Calculated properties

## La4PdAg3 (Pmm2)
PBEsol results
remark: without LO-TO splitting
top zone-centre optical mode: 127 1/cm

## Al6P4SbAs (C222)
GFN1-xTB (tight binding) results
remark: without LO-TO splitting
top zone-centre optical mode: 406 1/cm

## MgSc2CSn (P4/mmm)
PBEsol results
remark: without LO-TO splitting
top zone-centre optical mode: 604 1/cm

## C6H4N2Se (P21/c), at 6 GPa
rVV10 results
remark: without LO-TO splitting
top zone-centre optical mode: 3179 1/cm